Computed values

- rhombohedral LaClBrI in R3m, no. 160: LAK (remark: doubtful: it includes the strain energy of another functional's geometry) formation energy per atom -2.28 eV atom⁻¹
- VMnAl in I4mm: MACE-MPA-0 (machine-learned potential) formation energy per atom -0.35 eV atom⁻¹
- hexagonal Sr2NiCuSb2 in P-6m2, no. 187: SevenNet-l3i5 (machine-learned potential) formation energy per atom -0.69 eV atom⁻¹
- rhombohedral Pb4Se3Te in R-3m, no. 166: r2SCAN+rVV10 formation energy per atom -0.63 eV atom⁻¹
- Na2MgSiTe4 in I-4: r2SCAN (remark: doubtful: it relaxed to a cell whose proportions differ from the given one's by over 8%) formation energy per atom -0.74 eV atom⁻¹
- rhombohedral KNS3 in R3m, no. 160: MS-B86bl (remark: doubtful: it includes the strain energy of another functional's geometry) formation energy per atom 0.09 eV atom⁻¹
- monoclinic Ca2Zn2SiGe in C2/m, no. 12: LDA (remark: doubtful: it includes the strain energy of another functional's geometry) formation energy per atom -0.54 eV atom⁻¹
- HfZr2Al in P4/mmm: rVV10 formation energy per atom -0.26 eV atom⁻¹